Simulation summary

1. RhAl4 [I4/m], on the lattice of CoAl4: r²SCAN density of states within about 0.2 eV of the Fermi level 0.287 states/eV per atom
2. trigonal ordered Sn₀.₅Ge₀.₅Se₂ [#164], +2% (0001) biaxial strain, out-of-plane dimension fixed: DFT-LDA density of states within about 0.2 eV of the Fermi level 0.170 states/eV per atom
3. Sr2ZrNbO6 [P4/mmm], started as P4/mmm: r²SCAN density of states within about 0.2 eV of the Fermi level 0.228 states/eV per atom
4. HfRuP [P-62m]: GGA-PBEsol density of states within about 0.2 eV of the Fermi level 0.594 states/eV per atom
5. tetragonal Cu₂NiZn [#123]: r²SCAN density of states within about 0.2 eV of the Fermi level 0.263 states/eV per atom, mean Fermi velocity 6.988 10⁵ m/s
6. tetragonal tungsten mononitride (WN) [#139], (001) in-plane biaxial strain of +2.4%: LAK density of states within about 0.2 eV of the Fermi level 0.516 states/eV per atom
7. CaF2-type cobalt disilicide, (001) in-plane biaxial strain of -0.75%: LDA (VWN) density of states within about 0.2 eV of the Fermi level 0.348 states/eV per atom, mean Fermi velocity 7.385 10⁵ m/s
8. hexagonal Cu₆Ir₃Pt [#187], (0001) in-plane biaxial strain of +1.2%: GGA-PBEsol density of states within about 0.2 eV of the Fermi level 0.973 states/eV per atom, mean in-plane stress, positive in tension 5.281 GPa
9. hexagonal indium monosulfide (InS) [#194], at 1.5 gigapascals: PBE+D3(BJ) density of states within about 0.2 eV of the Fermi level 0.473 states/eV per atom, mean Fermi velocity 5.723 10⁵ m/s, enthalpy relative to the C2/m structure 252.0 meV/atom
10. tetragonal Ba₂CdS₆Te [#87], at 1.5 gigapascals: DFT-LDA density of states within about 0.2 eV of the Fermi level 0.216 states/eV per atom
11. CoNi2Si6 [Immm], -0.5% biaxial strain in the (001) plane: r²SCAN density of states within about 0.2 eV of the Fermi level 0.118 states/eV per atom
12. tetragonal O₂PtS₂Sr₂ [#139]: GGA-PBE density of states within about 0.2 eV of the Fermi level 0.589 states/eV per atom